dried amorphous SiO2 with 1.4 × 10¹⁴ free OH/cm² and strained, exposed surface Si, reaction SiCl4 → SiCl3* + Cl* (opening one of the surface's Si-O bonds), 1.45 nm² cell, gas at 10 Pa | transition-state theory on HSE06-D3(BJ)//r2SCAN+rVV10 (remark: r2SCAN+rVV10 missed its lab check on sticking probabilities; one patch of a glass that a learned potential made; the product can fall back, so it assumes a further step that takes 1 s; the slab has a lower form) | log10 of the net rate per site in s⁻¹, ignoring competing reactions (150 °C) -1.4 | log10 of the net rate per site in s⁻¹, ignoring competing reactions (250 °C) -1.1 | log10 of the net rate per site in s⁻¹, ignoring competing reactions (350 °C) -1.6 | log10 of the net rate per site in s⁻¹, ignoring competing reactions (450 °C) -2.9